Calculated properties

formula; case; method; remark; result
a-Si3N4 slab terminated by NH2 (4.3 nm⁻²) and NH (4.3 nm⁻²); "reaction Mo(CO)6 → Mo(CO)5* + CO at a full inhibitor layer of butyltrihydroxysilane (bound by Si(nBu)(OH)3 + NH2* → SiC4H11O3* + NH3; 3.4 per nm²), 1.16 nm² cell"; ωB97M-V//r²SCAN+rVV10; "not checked against measurements; from a constrained structure, not a true saddle; its edge-sharing tetrahedra may be unusually reactive; one patch of a glass that a learned potential made; the slab has a lower form"; "ΔE‡ relative to the separated reactants 3.60 eV; Ea from the adsorbed state 4.16 eV; inhibitor-induced shift in transition-state energy (inhibited minus uninhibited surface, each at its best site) 3.03 eV"
clean (0001) facet of Ru; "reaction [C2H5S]* + Ru(EtCp)2 → EtCp* + [C2H5S]Ru(EtCp) (Ru(EtCp)2 = bis(ethylcyclopentadienyl)ruthenium) at a full inhibitor layer of ethanethiol (bound by EtSH → C2H5S* + ½ H2; 6.3 per nm²), less one molecule per cell,, 1.57 nm² cell"; r²SCAN+rVV10; "not checked against measurements; from a constrained structure, not a true saddle"; "ΔE‡ relative to the separated reactants 4.68 eV; Ea from the adsorbed state 5.34 eV"
bare W(110); "reaction AlMe2(OiPr) → AlC4H10O* + CH3* (AlMe2(OiPr) = isopropoxodimethylaluminium) at a full inhibitor layer of butanethiol (bound by BuSH → C4H9* + S* + ½ H2; 2.7 per nm²), less one molecule per cell,, 1.48 nm² cell"; r²SCAN+rVV10; not checked against measurements; "ΔE‡ relative to the separated reactants -2.14 eV; Ea from the adsorbed state 0.28 eV; inhibitor-induced shift in transition-state energy (inhibited minus uninhibited surface, each at its best site) 0.85 eV; energy of the adsorbed products relative to the separated reactants -2.42 eV"
amorphous SiO2 with 4.1×10¹⁴ OH/cm²; "reaction O-H* + Hf(NMe2)4 → O-Hf(NMe2)3* + HNMe2 (Hf(NMe2)4 = tetrakis(dimethylamido)hafnium) at a full inhibitor layer of methanesulfonic acid (bound by MeSO3H + OH* → CH3SO3* + H2O; 3.4 per nm²), less one molecule per cell,, 1.45 nm² cell"; r²SCAN+rVV10; "not checked against measurements; an unconfirmed saddle; one patch of a glass that a learned potential made; the slab has a lower form"; "ΔE‡ relative to the separated reactants -0.83 eV; Ea from the adsorbed state 0.01 eV"